DFT results

Q: What does r2SCAN give for Ba2CuO2F2 [I4/mmm]?
A: The unit-cell parameter a is 3.909 Å and the c lattice constant is 14.64 Å.

Task: estimate the r2SCAN result for monoclinic Rh₃Co₇ [Cm, No. 8].
Answer: unit-cell parameter a 4.462 Å, lattice constant b 12.95 Å and c lattice constant 4.103 Å

Q: What does r2SCAN give for Cu incorporated on the Re sublattice (Cu_Re) in cubic ReSTe [F4̄3m, No. 216] (25% Cu doping)?
A: The unit-cell parameter a is 10.43 Å, the ⟨dNN⟩ (dopant site, 3-fold coordination) is 2.434 Å and the volume change per atom is 6.966 %.

Q: What does r2SCAN give for vanadium incorporated on the Fe sublattice in cubic BaFeO₃ [Pm3̄m, No. 221] (substitution level 1/7)?
A: The unit-cell parameter a is 3.948 Å, the ⟨dNN⟩ (dopant site, 6-fold coordination) is 1.905 Å and the volume change per atom is 0.647 %.

Task: estimate the r2SCAN result for Zn incorporated on the Au sublattice (Zn_Au) (site 3 of 3) in orthorhombic MgPd₂Au₅ [Pbam, No. 55] (substitution level 1/20).
Answer: unit-cell parameter a 5.706 Å, lattice constant b 11.41 Å, c lattice constant 4.071 Å, ⟨dNN⟩ (dopant site, 12-fold coordination) 2.827 Å and volume change per atom -0.614 %

Task: estimate the r²SCAN+D3(BJ) result for Sb incorporated on the Te sublattice (Sb_Te) (site 4 of 4) in monoclinic HfZr₃Se₄Te₄ [Cm, No. 8] (25% Sb doping).
Answer: unit-cell parameter a 26.84 Å, lattice constant b 3.834 Å, c lattice constant 6.640 Å, ⟨dNN⟩ (dopant site, 3-fold coordination) 2.933 Å and volume change per atom -2.473 %

Q: What does r2SCAN give for O incorporated on the N sublattice (O_N) (site 2 of 3) in triclinic Ca₂MoN₃ [P1̄, No. 2] (substitution level 1/18)?
A: The unit-cell parameter a is 5.729 Å, the lattice constant b is 5.948 Å, the c lattice constant is 6.464 Å, the ⟨dNN⟩ (dopant site, 2-fold coordination) is 2.125 Å and the volume change per atom is -0.389 %.

Q: What does r2SCAN give for ScHf4In5 [P4/mmm]?
A: The unit-cell parameter a is 3.112 Å and the c lattice constant is 22.13 Å.